DFT results

1. LiF surface with (100) orientation, ligand transfer F* + Si(CH3)3(OCH3) → OCH3* + SiF(CH3)3, which hands OCH3 to a top Li atom (originally bonded to 5 F), 1.18 nm^2 surface supercell: r²SCAN+rVV10 (remark: a surface atom is also pulled from its site; the product has a lower form) length of the new O-Li bond in the product 1.80 Å